Compound; System; Method; Remark; Result
unsupported (111) nanosheet comprising 6 cationic layers of m-ZrO2 (P21/c); bare, defects per 49 Å²: 1 Sr on Zr and 1 V_O, dopant position: cation layer 2 (surface = 1); r²SCAN+rVV10; "not checked against measurements; includes a lasting rearrangement of the host"; "solution energy E_sol referenced to NaCl-type SrO and monoclinic ZrO2 0.255 eV per Sr; dopant-induced shift in the vacuum-level step ΔE_vac (dopant side minus far side) -0.52 eV"
isolated TiO2(101) slab of 6 cation layers cleaved from bulk anatase (I41/amd); 2×1 surface cell, unpassivated surfaces, 1 Sr_Ti and 1 V_O per 39 Å² supercell, dopants in the first (outermost) cation layer; PBEsol on r²SCAN+rVV10 geometries; "not checked against measurements; includes a lasting rearrangement of the host"; "solution energy (taking up rock-salt SrO and giving off rutile TiO2) 0.128 eV per Sr; dopant-induced shift in the vacuum-level step ΔE_vac (dopant side minus far side) -1.97 eV"
6-cation-layer (0001) free-standing slab of La2O3 in the hexagonal P-3m1 phase; indexed with a 3.9 × 3.9 × 6.1 Å unit cell, 2×2 lateral cell, unpassivated faces, 2 Sr at La sites plus 1 vacant O site per 53 Å² cell, dopants in the innermost layers; PBEsol on r²SCAN+rVV10 geometries; not checked against measurements; "solution energy (taking up rock-salt SrO and giving off hexagonal La2O3) 0.600 eV per Sr; absolute change in vacuum-level offset upon doping 0.19 eV"